transition-state theory on HSE06-D3(BJ)//r2SCAN+rVV10 predicts that the reaction O-H* + RuO4 → O-RuO3(OH)* at a full inhibitor layer of 1,3-dimethylimidazol-2-ylidene (bound by IMe + H* → C5H9N2*; 0.7 per nm²) on amorphous SiO2 with 4.1 OH/nm² (A = 1.45 nm², P = 10 Pa) (remark: not checked against measurements; one patch of a glass that a learned potential made; the slab has a lower form; with estimated vibrations) has a log10(k/s⁻¹) from the adsorbed state at 250 °C of -1.9. transition-state theory on optB88-vdW//r2SCAN+rVV10 predicts that the reaction PCl3 → PCl2* + Cl* on Si(100)-(2×1), with one H on each dimer atom (1.18 nm² cell, gas at 10 Pa) (remark: r2SCAN+rVV10 missed its lab check on sticking probabilities; with estimated vibrations) has a log10(k/s⁻¹) from the adsorbed state at 250 °C of -2.9.